| formula | symmetry | case | theory | remark | (S²σ/τ)_max at room temperature [×10¹⁰ W/(m K² s)] | (S²σ/τ)_max at T = 600 K [×10¹⁰ W/(m K² s)] | (S²σ/τ)_max at T = 900 K [×10¹⁰ W/(m K² s)] |
|---|---|---|---|---|---|---|---|
| AuInS2 | P63/mmc | holes | r2SCAN + spin-orbit coupling | The undoped crystal's own electrons and holes change the coefficient by 10 μV/K or more up to 10¹⁸ per cm³ at 900 K, and the second set's often at heavier doping and lower temperature too. Those values hang on the gap, and on giving electrons and holes the same relaxation time. r2SCAN usually makes a gap too narrow. HSE06 gives these bands a gap of 1.82 eV | 40 | 78 | 110 |
| monoclinic Ga4TiO8 | C2/m | hole-type charge carriers | HSE06 + spin-orbit coupling | The holes are so heavy that they may hop rather than move in bands, which the calculation assumes | 8.8 | 23 | 33 |
| Lu2O2S | P-3m1 | electrons | r2SCAN + spin-orbit coupling | - | 9.4 | 26 | 48 |
| trigonal Pb3Ga3Ge2SbO14 | P321 | hole-type charge carriers | HSE06 + spin-orbit coupling | - | 7.0 | 10 | 10 |